We ran PBE+D3 on Ca2 F2 O1 (Cmmm) (at 3 GPa) and found that its computed band gap is 3.00 eV.
When Nb3Sn (Pm-3n) (on the lattice of Nb3Ge) is calculated with PBE, the computed band gap is 0.00 eV. As measured, unstrained Nb3Sn (A15, Pm-3n) has a band gap of 0 eV (a metal, no gap).
We ran PBE0@PBE on Hf1 O6 Sn1 Sr2 (P4/mmm) (at 10 GPa) and found that its computed band gap is 5.89 eV.
When wurtzite AlSb (P63mc) is calculated with HSE06, the computed band gap is 1.49 eV. In the lab, AlSb (zincblende, F-43m) shows a band gap of 1.63 eV.